Simulation summary

| Formula | Symmetry | Method | Net moment [μB/atom] |
|---|---|---|---|
| Sc4Se3S2 | C2/m, monoclinic | r2SCAN meta-GGA | 0.00 |
| Zn15Sn16CSb32 | P-4 | HSEsol | 0.00 |
| Ba2Zn2As2O11Te | P21/c, monoclinic | PBE0 | 0.00 |
| ZnSr2N2 | I4/mmm, tetragonal | r2SCAN+rVV10 | 0.00 |
| HfLu3N4 | Cmmm, orthorhombic | r2SCAN meta-GGA | 0.00 |
| Al2Ca5Si3O14 | C2/c, monoclinic | r2SCAN meta-GGA | 0.00 |
| IrSc7La8O24 | P-1, triclinic | HSE06 hybrid DFT | 0.00 |
| Y10C3Bi4 | I4/mmm, tetragonal | r2SCAN meta-GGA | 0.00 |